DFT results

[TM] V3CoGaTe8 [R3m, no. 160] (remark: doubtful: it includes the strain energy of another functional's geometry): ΔEf = -0.3 eV atom⁻¹
[BEEF-vdW] BaAu4Sb2 [R-3m, no. 166] (remark: doubtful: it includes the strain energy of another functional's geometry): ΔEf = -0.3 eV atom⁻¹
[PBEsol] Pt5CuAl4 [P4/mmm, no. 123]: ΔEf = -0.8 eV atom⁻¹
[LDA] CoPdSi2 [Pmc21, no. 26] (remark: doubtful: it includes the strain energy of another functional's geometry): ΔEf = -0.7 eV atom⁻¹
[PET-OMat-S (machine-learned potential)] CuSc4AlTe8 [P-42m, no. 111]: ΔEf = -0.7 eV atom⁻¹
[r2SCAN-L] ReNb2S3Se3 [P3m1] (remark: doubtful: it includes the strain energy of another functional's geometry): ΔEf = -0.7 eV atom⁻¹
[PBEsol] Ta2NbSe4 [Pm, no. 6]: ΔEf = -0.8 eV atom⁻¹
[PBEsol] Co3Ag2Cu2 [Cm, no. 8]: ΔEf = 0.3 eV atom⁻¹
[vdW-DF-C09] Ca8Zn6AlCd [Cmmm, no. 65] (remark: doubtful: it includes the strain energy of another functional's geometry): ΔEf = -0.2 eV atom⁻¹
[SevenNet-0 (machine-learned potential)] CsRb2IrO4 [I-4m2, no. 119]: ΔEf = -1.2 eV atom⁻¹
[HSE06] CaSc2O4 [Fd-3m, no. 227]: ΔEf = -3.5 eV atom⁻¹
[r2SCAN] MgSn2CdTe4 [P2/m, no. 10]: ΔEf = -0.5 eV atom⁻¹
[PET-OMat-S (machine-learned potential)] TiWAs2 [Pmc21, no. 26]: ΔEf = -0.4 eV atom⁻¹
[OFR2] LiH3NBr [P21] (remark: doubtful: it includes the strain energy of another functional's geometry): ΔEf = -0.8 eV atom⁻¹
[LDA] Nb2SSe3 [P3m1, no. 156]: ΔEf = -1.0 eV atom⁻¹
[LDA] W2RuB2 [P4/mbm] (remark: doubtful: it includes the strain energy of another functional's geometry): ΔEf = -0.3 eV atom⁻¹
[HSE06] Ni8AgAu [P2/m] (remark: doubtful: it includes the strain energy of another functional's geometry): ΔEf = 0.0 eV atom⁻¹
[PET-MAD-S 1.6 (machine-learned potential)] Cu2SnSe2Te [Imm2, no. 44]: ΔEf = -0.3 eV atom⁻¹
[HSE06] UZn2P2O10 [C2/m, no. 12]: ΔEf = -2.5 eV atom⁻¹
[PBEsol] Co3Sn4 [C2/m], spins ferromagnetic: ΔEf = -0.1 eV atom⁻¹
[MACE-MPA-0 (machine-learned potential)] NiCu4 [P42/m, no. 84]: ΔEf = 0.0 eV atom⁻¹
[OFR2] ZrAuGa [P63/mmc, no. 194]: ΔEf = -0.6 eV atom⁻¹
[HSE06] AuSn4InSb4 [P2, no. 3] (remark: doubtful: it includes the strain energy of another functional's geometry): ΔEf = 0.1 eV atom⁻¹
[HSE06] Nb2InSn3 [Fdd2, no. 43]: ΔEf = -0.1 eV atom⁻¹
[rMS-RPBEl] In2SnGeGa2Te6 [Amm2, no. 38] (remark: doubtful: it includes the strain energy of another functional's geometry): ΔEf = -0.2 eV atom⁻¹
[r2SCAN] GdPdAl [Pnma, no. 62]: ΔEf = -0.9 eV atom⁻¹
[r2SCAN] Al2B2N3As [R3m, no. 160]: ΔEf = -0.8 eV atom⁻¹
[r2SCAN] Cu5Al3 [P3m1]: ΔEf = 0.0 eV atom⁻¹
[PBEsol] Ba4ZnAg2Al [C2, no. 5]: ΔEf = -0.2 eV atom⁻¹
[HSE06] BaRu2SiP [I4mm] (remark: doubtful: it includes the strain energy of another functional's geometry): ΔEf = -0.9 eV atom⁻¹
[r2SCAN+D3(BJ)] Bi4As2S3 [P-3m1, no. 164]: ΔEf = -0.3 eV atom⁻¹
[RPA@r2SCAN] Mo3Co2NiSi3 [P3m1]: ΔEf = 0.1 eV atom⁻¹